compound & symmetry & system & functional & calculated E_gap [eV] \\
\hline
TaMoS2Se2 & Pm & sheet, 1 layer & PBE+D3(BJ) & 0.00 \\
TiZnSb2 & No. 160 & - & HSE06 & 0.00 \\
gallium orthoniobate (GaNbO4) & No. 12 & - & HSE06@PBE & 5.59 \\
AlIn3P2As2 & No. 8 & (0 1 0) facet, d_slab = 6.2 Å & GGA-PBEsol & 0.43 \\
Co2Pd4Si3 & No. 38 & (0 1 0) facet, d_slab = 20.6 Å & GGA-PBE & 0.00 \\
AlSc5N6 & No. 12 & (1 0 0) facet, d_slab = 9.4 Å & GGA-PBE & 0.65 \\
Al3InZn2O8 & No. 8 & - & HSE06@PBE & 3.91 \\
PdIn2 & - & (010) film, about 7 Å thick ({100} on the underlying tetragonal axes), with Ga for the outermost In & LDA & 0.00 \\